First-principles data

Q: What does DFT (PBEsol) give for CePd2Zn3 (P6/mmm)?
A: The N(E) within ~0.4 eV of EF is 1.825 states/eV per atom, the spin polarisation of the electronic states near the Fermi level is 40.89 % and the max. atomic spin moment ms is 0.586 μB.

Q: What does HSEsol give for the (100) surface of TlF3 (Pnma) (8.8 Å film)?
A: The ionization potential (IP) is 9.7 eV.

Task: estimate the HSE06 hybrid DFT result for the (10-10) surface plane of Ru4Pt (P6_3/mmc) (9.4 Å thick).
Answer: N(E) within ~0.2 eV of EF 0.883 states/eV per atom

Task: estimate the DFT-LDA result for the (001) surface plane of Sr5Ga2 (C2/c) (12.1 Å thick) (remark: doubtful: it includes the strain energy of another functional's geometry).
Answer: surface energy γ 0.8 J/m^2

Q: What does HSE06 hybrid DFT give for Mg3ZnAl3 (P6_3/m) (remark: doubtful: it includes the strain energy of another functional's geometry)?
A: The enthalpy of formation is 0.0 eV atom⁻¹.

Task: estimate the HISS result for a slab cut parallel to the (010) plane of Bi5Sb7 (~13 Å thick ({11-20} of the parent hexagonal lattice), outermost Sb replaced by P).
Answer: calculated bandgap energy 0.5 eV

Task: estimate the r2SCAN+D3(BJ) result for a Bi-for-Re substitution (site 1 of 2) in MoReS2Te2 (P3m1) (1 out of 6).
Answer: N(E) within ~0.4 eV of EF 0.393 states/eV per atom

Task: estimate the HISS result for the (100) surface plane of SrS3 (Aea2) (6.7 Å thick).
Answer: ionization potential (IP) 5.7 eV

Q: What does DFT-LDA give for the (010) surface plane of Sc2Cr2CSi2 (C2/m) (8.6 Å thick) (remark: doubtful: it includes the strain energy of another functional's geometry)?
A: The surface energy γ is 2.7 J/m^2.

Task: estimate the DFT (PBEsol) result for the (110) surface plane of HfZr2CN2 (I4/mmm) (4.6 Å thick).
Answer: N(E) within ~0.2 eV of EF 0.430 states/eV per atom

Task: estimate the MACE-MPA-0 (machine-learned potential) result for a neutral vacant Al site (14-fold site) in CaFe4Al8 (C2/m) (26 atoms per supercell, pure elements as reference).
Answer: formation energy 2.0 eV

Task: estimate the r2SCAN+SOC result for the (11-20) surface of CaAg2S2 (P-3m1) (6.2 Å film).
Answer: calculated bandgap energy 1.4 eV

Q: What does DFT (PBEsol) give for Ta substituting for Zr (12-fold site) in Zr6SiSb2 (P31m) (1 in 18)?
A: The energy of substitution is 0.9 eV.

Task: estimate the HSE06 hybrid DFT result for a S-for-O substitution (2-fold site) in UPbO4 (Pbcm) (3.12% S substitution).
Answer: lattice constant a 5.673 angstrom, cell parameter along the b axis 8.126 angstrom, c-axis length 8.237 angstrom, ⟨d⟩ from the doped site to its 2 NNs 2.653 angstrom and ΔV_atom/V_atom 3.246 %

Q: What does r2SCAN meta-GGA give for the (10-10) surface plane of Ti5Ru (P6_3/mmc) (4.7 Å thick)?
A: The surface energy γ is 1.7 J/m^2.

Q: What does DFT-LDA give for Au2Ga2Sb (P63/mmc)?
A: The N(E) within ~0.2 eV of EF is 0.332 states/eV per atom.

In experiments on undoped HfS2 (C6), the band gap is 1.96 eV (indirect).
Task: estimate the HSE06 hybrid DFT result for a neutral O interstitial in HfS2 (Fd-3m) (24-atom cell).
Answer: calculated largest gap near EF 1.673 eV and calculated energy gap between occupied and unoccupied states 1.673 eV

Q: What does DFT-LDA give for Ag2CdSnS3Se (Cm)?
A: The enthalpy of formation is -0.4 eV atom⁻¹.

Q: What does DFT-LDA give for a Ba-for-Cs substitution in Cs2PtF4Cl2 (I4/mmm) (1 out of 8) (remark: doubtful)?
A: The net spin magnetisation per cell is 0.313 μB and the max. atomic spin moment ms is 0.039 μB.

Task: estimate the r2SCAN meta-GGA result for the (001) surface plane of Au2Ag (I4/mmm) (6.1 Å thick).
Answer: average nearest-neighbor distance 2.881 angstrom, distance between the top and bottom atomic planes of the slab 4.041 angstrom and minimum distance between any two atoms 2.881 angstrom

Q: What does HSE06 hybrid DFT give for the (111) surface plane of L12 Pt3Sn (11.6 Å thick) (remark: doubtful: it includes the strain energy of another functional's geometry)?
A: The surface energy γ is 1.5 J/m^2.

Q: What does rVV10 give for a neutral I-on-Ru antisite defect in RuI3 (P6_3/mcm) (24 atoms/cell)?
A: The N(E) within ~0.4 eV of EF is 0.785 states/eV per atom.

Task: estimate the evGW0@r2SCAN result for a neutral vacant Pt site (next to 6 Se) in ordered SnPtS0.5Se3.5 (P1) (36 atoms/cell).
Answer: calculated largest gap near EF 1.061 eV and calculated energy gap between occupied and unoccupied states 1.061 eV

Q: What does r2SCAN+D3(BJ) give for an ultrathin sheet of PtS2 (P6_3mc) (layer count 4) (remark: doubtful)?
A: The E_vac − E_CBM is 5.0 eV.